First-principles data

Formula, Symmetry, Case, Functional, Remark, Result
Ba2Ti2O5, P4/mmm, "neutral Ti vacancy, 36-atom cell", DFT-HSE06, -, density of states N(E) averaged over approximately E_F ± 0.4 eV 0.258 states/eV per atom
monoclinic As6GaIn6P, Cm, "Sn substituting for As (Sn(As)) (site 2 of 6), 1-in-18 replacement", MS-B86bl, "doubtful: the moment doesn't fit the electron count, so bands are partly filled on this k-mesh", computed energy separation between the highest filled and lowest empty states 0.000 eV
monoclinic CaMgN3Ta, P2_1/m, -, BEEF-vdW, doubtful: it includes the strain energy of another functional's geometry, E_form -1.1 eV per atom
tetragonal Cr2SnTe4, I4_1/amd, "neutral Te vacancy (V(Te)), 28-atom host supercell, chemical potentials taken from the elemental phases", MS0, doubtful: it includes the strain energy of another functional's geometry, E_f 1.8 eV
Zr3CoGe2, Pnma, "(100) surface, 5.3 Å film", DFT-r2SCAN, -, vacuum work function 4.0 eV
In5Al3PSb7, Pm, "neutral In vacancy (site 5 of 5), 32-atom cell, from the pure elements", DFT-r2SCAN, doubtful, E_f 2.5 eV
Cs2NaMnH6, P-3m1, -, MS0, -, maximum spin magnetic moment on a single atom 1.945 Bohr magnetons
rhombohedral C3NS4Y8, R-3m, "Cl substituting for S (Cl(S)) (site 2 of 2), 1-in-8 replacement", HISS, -, density of states N(E) averaged over approximately E_F ± 0.4 eV 0.157 states/eV per atom